First-principles data

At the hybrid DFT (HSE06) level, triclinic Co2Zr2HfSc2 (space group P1, #1) (-1% uniaxial deformation along [100]) shows an electronic density of states near the Fermi level (within about 0.4 eV) of 0.825 states/eV per atom. According to TASK, orthorhombic Al2Mn3B2 (space group Cmmm, #65) (collinear AFM, moments changing sign from one (100) plane to the next) has an electronic density of states near the Fermi level (within about 0.4 eV) of 0.382 states/eV per atom and a maximum spin magnetic moment on a single atom of 3.104 μ_B. At the DFT (LDA) level, cubic selenium disulfide (space group Pa-3, #205) shows an electronic density of states near the Fermi level (within about 0.4 eV) of 0.403 states/eV per atom. At the mBEEF level, ZrMoSi2C4 (space group P3m1) (P3m1 order with 30% unlike pairs) (remark: doubtful: the average over energy may be far from the value at the Fermi level itself, and can even change the other way) shows an electronic density of states near the Fermi level (within about 0.4 eV) of 0.317 states/eV per atom. According to DFT (r2SCAN), LaIrSi (space group P213) has an electronic density of states near the Fermi level (within about 0.4 eV) of 0.356 states/eV per atom. At the GAM level, orthorhombic CuFeGe (space group Cmcm, #63) (using the FeCuSi cell parameters) shows an electronic density of states near the Fermi level (within about 0.4 eV) of 0.489 states/eV per atom and a maximum spin magnetic moment on a single atom of 2.166 μ_B. At the hybrid DFT (HSE06) level, tetragonal Nb5BaO8 (space group P4/m, #83) (under biaxial strain of +1.5% in the (001) plane) shows an electronic density of states near the Fermi level (within about 0.4 eV) of 0.131 states/eV per atom, a strain energy of 7.189 meV/atom and an average in-plane stress (σ_xx + σ_yy)/2 (tensile > 0) of 5.679 GPa. At the DFT (r2SCAN) level, triclinic Nb7Ta4 (space group P-1, #2) shows an electronic density of states near the Fermi level (within about 0.4 eV) of 1.357 states/eV per atom. At the rev-vdW-DF2 level, hexagonal Ta3WSe8 (space group P-6m2, #187) shows an electronic density of states near the Fermi level (within about 0.4 eV) of 0.535 states/eV per atom. According to DFT (r2SCAN), monoclinic Sn6Cu5Au (space group C2/m, #12) (sheared by +6.75% between the [001] and [010] axes) has an electronic density of states near the Fermi level (within about 0.4 eV) of 0.331 states/eV per atom. At the DFT (r2SCAN) level, monoclinic Al2Cd5 (space group C2/c, #15) (remark: doubtful) shows an electronic density of states near the Fermi level (within about 0.4 eV) of 0.339 states/eV per atom. According to PBEsol+SOC, monoclinic Au7Ta5 (space group C2/m, #12) has an electronic density of states near the Fermi level (within about 0.4 eV) of 0.715 states/eV per atom.